DFT results

We ran PBE0 on AlSb (F-43m) (at 2 GPa) and found that its theoretical band gap is 2.49 eV. As measured, AlSb (zincblende, F-43m) at ambient pressure has a band gap of 1.6 eV (0 K).
We ran GFN1-xTB (tight binding) on the tin silicide SnSi3 (P-4m2) (biaxial ε_∥ = +1.5%, (001) plane) and found that its strain energy per atom is 3.239 meV atom⁻¹ and its mean in-plane stress σ_∥ (positive = tensile) is 1.463 GPa.
When B4 ZnO (under 4 GPa pressure) is calculated with r2SCAN meta-GGA, the theoretical band gap is 1.26 eV. Measurements on ZnO (wurtzite, P63mc) at ambient pressure find a band gap of 3.2 eV.
When InAlN2 (R-3m) is calculated with PET-OMAD-S (machine-learned potential) (remark: without LO-TO splitting), the highest Γ-point phonon frequency is 618 cm⁻¹.
We ran DFT (PBEsol) on NbC (P-6m2) and found that its mass density is 7.677 g/cm3, its avg. NN distance r_NN is 2.258 Å, its unit cell dimension a is 3.027 Å, its unit-cell edge length c is 2.859 Å and its average of the 6 shortest interatomic distances from the Nb site is 2.258 Å. As measured, NbC (fcc, Fm-3m) has a density of 7.8 g/cm³ (pyrolytic deposit).
When intermetallic NiMo (Pm-3m) is calculated with DFT (PBEsol), the near-Fermi-level density of states (DOS, window half-width ≈ 0.2 eV) is 1.553 states/eV per atom and the average Fermi velocity is 3.342 10⁵ m/s.
When zincblende CdS (F-43m) is calculated with GW (G₀W₀@PBE), the theoretical lowest direct band-gap energy E_dir is 1.985 eV. As measured, CdS (F-43m) has a band gap of 2.42 eV (sphalerite, 298 K).
We ran DFT (PBE) on intermetallic NiAl (P-6m2) and found that its lowest Γ-point phonon frequency excluding acoustic modes (imaginary reported as negative) is 214.6 cm⁻¹.
When φ-AgIn2 (I4/mcm) is calculated with PW91, the near-Fermi-level density of states (DOS, window half-width ≈ 0.2 eV) is 0.390 states/eV per atom.
When the zirconium tungsten nitride ZrWN (P4/nmm) is calculated with DFT-LDA, the near-Fermi-level density of states (DOS, window half-width ≈ 0.2 eV) is 0.874 states/eV per atom.
We ran DFT (PBE) on intermetallic LiCu (P4/mmm) and found that its near-Fermi-level density of states (DOS, window half-width ≈ 0.4 eV) is 0.334 states/eV per atom.
We ran BLYP on the scandium indium gallium nitride ScInGaN3 (P3m1) (biaxial ε_∥ = +1.5%, (0001) plane) and found that its strain energy per atom is 6.387 meV atom⁻¹ and its mean in-plane stress σ_∥ (positive = tensile) is 5.451 GPa.
When La2Se2S (P-3m1) is calculated with SevenNet-l3i5 (machine-learned potential) (remark: doubtful: it relaxed to a cell whose proportions differ from the given one's by over 8%), the lowest Γ-point phonon frequency excluding acoustic modes (imaginary reported as negative) is 67.49 cm⁻¹.
We ran r2SCAN meta-GGA on intermetallic Nb3Ag (Pm-3m) (at the lattice parameters of W3Ag) and found that its near-Fermi-level density of states (DOS, window half-width ≈ 0.2 eV) is 1.088 states/eV per atom, its average Fermi velocity is 4.479 10⁵ m/s, its isotropically averaged Drude plasma energy is 7.101 eV and its (ρλ)_avg over directions is 5.473 10⁻¹⁶ Ω m².
We ran MACE-MPA-0 (machine-learned potential) on NaNGeO (R3m) and found that its lowest Γ-point phonon frequency excluding acoustic modes (imaginary reported as negative) is 65.02 cm⁻¹.
When RuCu (P-6m2) is calculated with DFT-LDA, the near-Fermi-level density of states (DOS, window half-width ≈ 0.2 eV) is 1.184 states/eV per atom and the average Fermi velocity is 3.850 10⁵ m/s.